DFT results

Crystal & Symmetry & System & Theory & Remark & Result \\
\hline
reaction MoO2(acac)2* → MoO(acac)2* + O* on Mo(110) precovered with 4.6 NH per nm² & - & 1.75 nm² cell, acac: acetylacetonate & r2SCAN+rVV10//rev-vdW-DF2 & the same calculation in rev-vdW-DF2 missed its lab check on clean surfaces' barriers; the barrier may be too high, as the path starts above the reactants' lowest state; the layer rearranges into a higher form than its reference, and a lower one may exist; it binds differently on the clean surface & transition-state energy relative to that on the clean surface, both referenced to the gas phase 0.97 eV \\
SiBCN (amorphous, 8 at% H, model formula Si$_{28}$B$_{24}$N$_{54}$C$_{8}$H$_{10}$) & - & reaction B-C + HBr → B-Br + H-C of one molecule with one B-C bond, single site selected for low E$_{TS}$, d(B–C) = 1.63 Å, attacked B bonded to 2 N + 1 C, leaving C to 3 B + 1 Si at θ = 99°, 117°, 120° from this bond & rev-vdW-DF2 on r2SCAN+rVV10 geometries & the same calculation in r2SCAN+rVV10 missed its lab check on reaction energies; the glass is a bond-switching model; this glass's gap and easiest reactions may be those of defects; the molecule splits at another bond first & energy of the product minus that of the free molecule plus the empty glass 1.03 eV \\
a-Hf$_{2}$Si$_{2}$O$_{5}$N$_{2}$ & - & reaction Si-O + NH3 → Si-NH2 + H-O of one molecule with one Si-O bond, one 1.61 Å bond selected for a low-lying TS, attacked Si [3 O, 1 N], leaving O [1 Si, 1 Hf], angle 166° to the bond & PBE0-D3(BJ) on r2SCAN+rVV10 geometries & not checked against measurements; a learned potential made the glass; other bonds change too; the search is unsure in glasses with a metal & insertion energy of the intact molecule from the gas phase to a site beside the bond in the empty glass -0.74 eV \\
reaction cyclo[CCHCHCHCHCHCHCH]* → CHCHCHCHCHCCHCH* on Al/Cu-terminated η2-CuAl(001) (axes b < c < a) & - & - & optB88-vdW//rev-vdW-DF2 & not checked against measurements & reaction energy with each species adsorbed separately 0.03 eV \\
Ge-Si bond breaking by HF$_{2}$⁻(aq) in SiGe modeled as a GeH$_{2}$(SiH$_{3}$)-SiH$_{3}$ cluster & - & 1 extra explicit H2O, 1 M etchant, direct path, no adduct & ωB97M-V/C-PCM//B3LYP-D4 & this method missed its lab check; with so few waters the barrier may be far off; ωB97M-V's barriers for Ge and SiGe are far above those from measured etch rates & maximum Gibbs energy rise from the reactants or any minimum to a later transition state at 25 °C 159.7 kJ/mol; log10 of the reaction rate per bond in 1/s from the Eyring equation at 25 °C with 1 M etchant -15.2 \\
zinc-blende GaP & F-43m & Zr on Ga's site, charge -1, spin 1, about Td symmetry, nucleus: Ga with 4 P at 2.33 to 2.37 Å, 3.91 Å from the atom with the most spin, mean of 12 alike & PBEsol on HSE06 geometries & a mean over unlike nuclei or directions & ∫(ρ↑ − ρ↓) dV over the atom's Voronoi cell 0.023 electrons \\
a-GaZnO (Ga:Zn = 1:5) & - & O atom (bonded to 4 Zn; 3.26 Å from the defect) at an O vacancy holding one H (charge +1; as H on metal; the missing O was bonded to 5 Zn; nearest metals Zn at 1.9 Å, Zn at 2.3 Å, Zn at 2.3 Å, Zn at 2.4 Å and Zn at 2.7 Å) & LAK on r2SCAN geometries & such values missed their lab check; a learned potential made the glass & ¹⁷O C_Q 3.37 MHz \\
Pt & Fm$\bar{3}$m & substitutional P on the Pt site at the 1/2⟨110⟩ 60° dislocation, b = 1/2⟨110⟩, line direction ⟨110⟩, slip plane (111), defect spacing of 8.3 Å along the line & PBEsol & the same calculation in r2SCAN missed its lab check in other metals & defect–dislocation interaction energy, with attraction counted as positive 1.51 eV \\
rhombohedral LaAlO3 & R-3c & Mn migration by the interstitial mechanism, path: the lowest for long-range travel, charge +2 & PBEsol & rough, as the host's stress is far from linear; a rival form or path lies close; the supercell may bias an open shell's anisotropy; not checked against measurements & strain derivative of the migration barrier for biaxial strain in the (001) plane (tensile positive) -157 meV/%; lower limit over orientations of the slope of hopping barrier versus tensile strain, uniaxial loading along [100] -234 meV/%; largest (most positive) strain coefficient of the migration energy among orientations, under uniaxial tension along [100] 159 meV/% \\
Co & P6$_{3}$/mmc & triangular Co island of 6 atoms on the (0001) surface, non-reconstructed, single atomic layer continuing the substrate stacking, 6×6 surface unit cell, A-step terminated (square microfacets) & PBEsol & - & workfunction 4.65 eV \\
Mo$_{3}$Si & Pm$\bar{3}$n & point defect Mn$_\text{i}$ & r2SCAN & not checked against measurements & dissolution energy of Mn, referenced to bulk Mn 5.51 eV \\
α-AlF3(01-12) at its sixfold site & - & reaction AlH2* + F* → Al vacancy + AlH2F(g) at a top Al atom (originally bonded to 6 F), 1.92 nm² cell & r2SCAN+rVV10 & not checked against measurements & E$_{des}$ of the etch product 4.89 eV \\
amorphous InGaZnO$_{4}$ quenched at 270 K/ps & - & O atom (bonded to 1 In, 1 Ga and 2 Zn; 2.75 Å from the defect) at interstitial H (charge -1; as a hydroxyl; nearest metals In at 2.4 Å, In at 2.6 Å, Zn at 2.6 Å, Zn at 2.8 Å and Ga at 2.9 Å) & r2SCAN & not checked against measurements; a learned potential made the glass; it may ionize in a larger cell; metals trap two of the electrons, and in HSE06 such forms are almost never as stable as charge +1; includes a lasting rearrangement of the glass; without the cell's charged background, about 0.2 eV higher per unit of positive charge; with the core hole its sign may differ & O 1s binding energy shift without final-state effects, relative to the O average in the defect-free film 0.20 eV; O 1s binding energy shift in the initial-state approximation, relative to the same atom without the defect -0.07 eV \\
amorphous mixed oxide of indium, gallium and zinc in the atomic proportions 2:3:1 & - & O atom (bonded to 2 In and 1 Ga; 3.02 Å from the defect) at an O vacancy (charge 0; the missing O was bonded to 3 In; nearest metals In at 1.4 Å, In at 2.1 Å, In at 2.2 Å, Ga at 3.1 Å and Zn at 3.3 Å) & LAK on r2SCAN geometries & such values missed their lab check; a learned potential made the glass & ¹⁷O C_Q 5.83 MHz \\
a Ge dangling bond (backed by three O) near the interface of GeO2 on Ge(001) & - & 3.7 Å into the amorphous GeO2 from interface 2, total charge 0, reaction: Ge-H + NH3 → Ge-NH2 + H2 & HSE06 + transition-state theory with a kT/h prefactor & one path at one site in one model; the bonds that change differ from those named; not checked against measurements & log10(k$_{forward}$ [s⁻¹]), ZPE included, at 125 °C -2.2; log10(k$_{forward}$ [s⁻¹]), ZPE included, at 400 °C 4.2 \\
hafnon (HfSiO$_{4}$) & - & Al$_\text{Si}$-Si$_\text{Hf}$ complex, defect charge -2, C1 point symmetry & HSE06 at r2SCAN's lattice & - & interatomic distance d_Al–O from the defect Al, averaged over 4 adjacent O atoms 1.734 Å \\
CH$_{3}$O on CoSi$_{2}$(110) with mixed Co/Si termination & - & cell cross-section 1.21 nm^2 & RPBE//rev-vdW-DF2 & not checked against measurements; the surface itself rearranges; at best metastable in rev-vdW-DF2; lies above a mixture of thinner and denser layers in rev-vdW-DF2 & average formation energy ΔE$_{form}$ per adsorbed species at 11.5 adsorbates/nm², with gaseous CH$_{4}$, H$_{2}$O and H$_{2}$ as references 1.79 eV \\
4H-SiC & - & B$_\text{C}$-P$_\text{C}$ complex, 4H polytype, charge +1, spin 1/2, on the quasi-cubic site of C and the quasi-cubic site of C, about C1 symmetry, nucleus: B with 4 Si at 1.93 to 2.01 Å, part of the defect and with the most spin & r2SCAN on HSE06 geometries & - & C$_{Q}$(¹¹B) 1.82 MHz; ∫(ρ↑ − ρ↓) dV over the atom's Voronoi cell 0.304 electrons \\
bare β-Si3N4(0001) & - & surface Si atom (bonded to 3 N, and to C of the adsorbate; 0.2 Å below the adsorbate-free surface's top heavy atom; one of 3 alike) beside reacted SiMe4 (split into C4H9Si (on Si) and 3 × H (on N)), coverage 0.67 per nm² & r2SCAN on r2SCAN+rVV10 geometries & the surface is metastable, as it has a lower form; other products may be lower & Bader atomic charge q(Si) in the electronic ground state 2.99 e; Bader charge of Si with the core hole (hole charge included) 2.64 e \\
ZrHfO$_{4}$ & P$\bar{1}$ & point defect K$_\text{i}$, chemically ordered alloy & HSE06 & a lower state may be missing; the carriers may be the host's own; the host's gap may be too narrow; this method missed its lab check & donor level (+/0) above E$_{v}$ 4.83 eV; donor level (+/0) below E$_{c}$ 0.62 eV \\
Au$_{3}$Hf & Pmmn & with lattice parameters ordered a < b & r2SCAN+SOC + Boltzmann transport & the same calculation in r2SCAN missed its lab check & electron-phonon resistivity at 673 K along [100] 56.5 μΩ cm; b-axis phonon-limited resistivity at 673 K 39.1 μΩ cm; c-axis phonon-limited resistivity at 673 K 86.5 μΩ cm; average electrical resistivity over crystal directions at 673 K, phonon scattering only 54.7 μΩ cm \\
AlN & - & Si$_\text{Al}$-Ti$_\text{Al}$ complex, charge +1, spin 1/2, about C1 symmetry, nucleus: Al with 4 N at 1.88 to 1.90 Å, 3.02 Å from the atom with the most spin & DD-PBE0 on HSE06 geometries & - & ∫(ρ↑ − ρ↓) dV over the atom's Voronoi cell 0.004 electrons \\
amorphous HfO$_{2}$ surface at a coverage of 6.7 OH per nm² & - & Cl atom (bonded to Nb, and to Hf of the surface) of intact adsorbed NbCl5, adsorbed at an areal density of 0.84/nm² & r2SCAN on r2SCAN+rVV10 geometries & one small patch, and a learned potential made the glass; a bond of the surface opens & Bader atomic charge q(Cl) in the electronic ground state -0.66 e; Bader charge of Cl with the core hole (hole charge included) 0.03 e; core-hole-induced increase in the adsorbate's Bader electron count (overestimates CT) 0.15 \\
cubic diamond (C) & - & As$_\text{C}$-Mg$_\text{C}$ complex, charge 0, spin 1/2, about C3v symmetry, nucleus: C with 4 C at 1.54 to 1.57 Å, 3.4 Å from the atom with the most spin, mean of 3 alike & HSE06 & - & isotropic ¹³C hyperfine coupling constant 10.2 MHz; axial component b of the carbon-13 hyperfine tensor (A∥ = a + 2b) 0.67 MHz; ∫(ρ↑ − ρ↓) dV over the atom's Voronoi cell 0.006 electrons; local s-channel spin population (PAW-sphere projection) 0.001 electrons; atomic p spin population ρ$_{p}$ (PAW sphere) 0.003 electrons \\